Compound	System	Method	Remark	Result
S diffusing along the Ir(111)/TiN(111) CSL interface (Ti termination)	16:13 heterointerface supercell, azimuthal angle 13.9°, misfit strain of 0.8% and 0.8% accommodated in TiN	r2SCAN	this method missed its lab check; an idealized interface	ΔE_sub of S relative to the most stable S state there 0.33 eV; energy of the S–vacancy complex on Ir sites above the most stable S configuration there 0.00 eV; energy of the S interstitial/interstitialcy relative to the lowest-energy S configuration there 1.15 eV
S diffusion along the Σ17 (410)[001] symmetric tilt grain boundary in fcc Cu	-	RPBE	the same calculation in r2SCAN missed its lab check	ΔE_sub of S relative to the most stable S state there 0.00 eV; energy of the S–vacancy complex on Cu sites above the most stable S configuration there 0.02 eV; energy of the S interstitial/interstitialcy relative to the lowest-energy S configuration there 0.17 eV
sulfur diffusion along the CSL heterointerface of Ru(0001) and N-terminated TiN(111)	16:13 heterointerface supercell, azimuthal angle 13.9°, misfit strain of 0.3% and 0.3% accommodated in TiN	RPBE	the same calculation in r2SCAN missed its lab check; an idealized interface	ΔE_sub of S relative to the most stable S state there 0.00 eV; energy of the S–vacancy complex on Ru sites above the most stable S configuration there 0.47 eV